Calculated properties

c-elemental silicon, substitutional manganese, charge -1, spin 2, about Cs symmetry, nucleus: Si with 4 Si at 2.33 to 2.36 Å, 3.87 Å from the atom with the most spin, mean of 2 alike
functional: HSE06
remark: may be spin-contaminated
Voronoi spin population of the atom: 0.011 electrons
net s-electron spin within the atom's projector augmented-wave sphere: 0.002 electrons
p-orbital spin population in the atom's PAW sphere: 0.002 electrons
d-projected spin magnetization within the atom's PAW sphere: 0.001 electrons